{"formula": "HfO2 (hafnia)", "sg": "Pca21, No. 29", "case": "Sr_Hf–Ta_Hf complex", "xc": "HSE06", "remark": "the host may rearrange around Sr_Hf–Ta_Hf(+1)", "transition level above valence band (+1/-1) [eV]": 1.05, "transition level below conduction band (+1/-1) [eV]": 5.03}
{"formula": "Cu2SiS3 (010)", "sg": "Cmc21, No. 36", "case": "outermost layer Cu2SiS3, subsurface Cu2SiS3, from the bulk band edges", "xc": "HSE06", "ionization potential [eV]": 5.92}
{"formula": "Mg3(BO3)2", "sg": "Pnnm", "case": "B vacancy", "xc": "r2SCAN with HSE06 band edges", "remark": "further charges may be stable", "transition level above valence band (-2/-3) [eV]": 4.77, "transition level below conduction band (-2/-3) [eV]": 2.50}
{"formula": "SrCu2(BO3)2", "sg": "I4/mcm", "case": "(112) surface, ending in O (out of 3 O) over B, 2 O, Cu, 2 O (out of 3 O) and Sr2Cu2B2O2, from the bulk band edges", "xc": "HSE06", "electron affinity [eV]": 2.87}
{"formula": "ordered Hf0.5Zr0.5O2", "sg": "Pc, No. 7", "case": "F_O–La_Hf complex, ordered arrangement of the alloy atoms", "xc": "r²SCAN", "remark": "the host may rearrange around F_O–La_Hf(+2)", "transition level above valence band (+2/+1) [eV]": -0.09}
{"formula": "BaSm2PtO5", "sg": "P4/mbm", "case": "La on Ba's site", "xc": "HSE06", "remark": "4f levels left out", "transition level above valence band (+1/-1) [eV]": 2.89, "transition level below conduction band (+1/-1) [eV]": 1.01}
{"formula": "Ruddlesden-Popper Ba2ZrS4", "case": "neutral V_Ba center, μ_Ba at the Ba-rich limit", "xc": "r2SCAN+rVV10", "formation energy [eV]": 6.92}
{"formula": "Sr2P6O17 (001)", "sg": "P21, No. 4", "case": "outermost layer O, subsurface PO3 (out of PO4), half a plane of P, O (out of PO4) and Sr, from the bulk band edges", "xc": "r²SCAN", "electron affinity [eV]": 1.66}
{"formula": "MoP2O7", "sg": "Pa-3, No. 205", "xc": "r2SCAN+U", "nearest neighbours (P–O) [Å]": 1.51, "nearest neighbours (Mo–O) [Å]": 2.00}
{"formula": "CsTeSe3", "sg": "P21/c", "case": "Br on Se's site, site 4e at 0.35 0.01 0.71, in the growth that favours it most", "xc": "r2SCAN+rVV10 with HSE06 band edges", "remark": "further charges may be stable", "formation energy with Fermi level in mid gap [eV]": 0.80}
{"formula": "K5BiO", "sg": "Immm", "xc": "r2SCAN+rVV10", "formation energy [eV/atom]": -0.76}
{"formula": "ordered Ga0.5Al0.5P", "sg": "R3m, No. 160", "case": "Mg_Ga center", "xc": "HSE06", "transition level above valence band (0/-1) [eV]": 0.07, "transition level below conduction band (0/-1) [eV]": 2.19}